Simulation summary

monoclinic YSc$_{2}$Al$_{3}$N$_{6}$ (space group P2/m, no. 10) by r2SCAN meta-GGA (remark: doubtful: the cell and its end members may not have kept one structure) -> E$_{mix}$ (ref. YSc$_{5}$N$_{6}$ and YAl$_{5}$N$_{6}$, both P2/m) 164.7 meV per atom